First-principles data

GaScN2 (P3m1, No. 156) was studied in DFT-HSE06, where its theoretical band gap E_g equals 3.3 eV.
Within DFT (LDA), a (100) slab of Fe2BaS4 (I4/m, No. 87) (3.6 Å thick film) (remark: doubtful) is found to have an average distance from each atom to its closest neighbor of 2.248 Å, a film thickness t from the outermost nuclear positions of 2.922 Å and a shortest interatomic distance d_min of 2.088 Å.
Within DFT-PBE, Ga3Al5Au4 (P-43m, No. 215) is found to have a bulk modulus B of 95 GPa.
Within DFT-PBEsol, a neutral missing cobalt atom in CuNiCo (I4mm, No. 107) (27-atom host supercell) is found to have an average outward breathing displacement of the defect's nearest neighbours of -0.015 Å and a max. displacement of host atoms of 0.055 Å.
Within PBEsol+D3(BJ), a (010) slab of In3P2Sb (Imm2, No. 44) (12.9 Å thick film) is found to have an IP of 4.5 eV.
Sc2Sn2Te5 (Cm, No. 8) was studied in PW91 (remark: doubtful: it includes the strain energy of another functional's geometry), where its ΔH_f equals -0.8 eV/atom.
Within PBE+D4, a (101) slab of AuNa2 (I4/mcm, No. 140) (4.4 Å thick film) (remark: doubtful: it includes the strain energy of another functional's geometry) is found to have a surface energy γ of 0.4 J/m2.
Within DFT-PBE, a neutral O vacancy in ZrSiO4 (F-43m) (24-atom cell) is found to have a max. displacement of host atoms of 0.305 Å.